Computed values

| Formula | Case | Theory | Remark | Result |
|---|---|---|---|---|
| Σ75 (3 -4 0)/(2 -11 10) asymmetric GB (52.2°) of CsCl-type RuAl with Al occupying Ru sites | antisite coverage 3.0 atoms/nm², most stable arrangement identified | RPBE | not checked against measurements | mean segregation energy per antisite atom (segregated state minus substitutional state in bulk RuAl) -1.05 eV |
| Mn substituting for Ru at the metastable form of the coincidence interface of RuAl(110) with O-terminated α-quartz SiO2(0001) | solute on an Ru site, 2.6 Å from the interface, 1.26 nm²/solute, 10:6 matched surface cells, rotated 0°, SiO2 strained by 1.1%/-1% | DFT-r2SCAN | not checked against measurements; an idealized interface, with no sites tried inside the SiO2; the partner has distorted; the clean interface may be only metastable; the host has moments that may be an artifact; the interface was relaxed in a higher electronic state | ΔE_seg from a substitutional site in bulk RuAl (negative = attractive) -1.04 eV |
| P_Ru substitutional defect at the coincidence-site interface of RuAl(110) and TiN(111) with Ti termination of TiN | solute on an Ru site, 0.8 Å from the interface, 1.64 nm²/solute, 13:21 matched surface cells, rotated 11.3°, TiN strained by 1.7%/-1.2% | DFT-r2SCAN | not checked against measurements; an idealized interface, with no sites tried inside the TiN; a lower, rearranged form isn't counted | ΔE_seg from a substitutional site in bulk RuAl (negative = attractive) -0.55 eV |
| S substituting for Ru at the coincidence interface of RuAl(110) with Ta-terminated WC-type TaN(0001) | substitution at the most compressed Ru site, coverage one solute per 1.51 nm², 6 and 10 surface cells matched, relative rotation 24.7°, TaN strained 1.6% and -0.5% | DFT-r2SCAN | not checked against measurements; an idealized interface, with no sites tried inside the TaN | ΔE_seg from a substitutional site in bulk RuAl (negative = attractive) 0.11 eV |
| Cl substituting for Al at the coincidence interface of RuAl(110) with Si-terminated 3C-SiC(111) | solute on an Al site, 0.7 Å from the interface, 1.64 nm²/solute, 13:20 matched surface cells, rotated 16.1°, SiC strained by 0.8%/-1.3% | DFT-r2SCAN | not checked against measurements; an idealized interface, with no sites tried inside the SiC; the host has moments that may be an artifact | ΔE_seg from a substitutional site in bulk RuAl (negative = attractive) -1.63 eV |
| Cl substituting for Ru at the coincidence interface of RuAl(110) with Ti(0001) | one solute atom per 1.26 nm², matched at 10:18 surface cells, rotated by 5.3°, Ti strained by -2.2% and -4.2% | RPBE | not checked against measurements; an idealized interface, with no sites tried inside the Ti; a lower structure may exist; a lower, rearranged form isn't counted | segregation energy at the most stable site, relative to a substitutional site in bulk RuAl (negative = favorable segregation) -1.20 eV |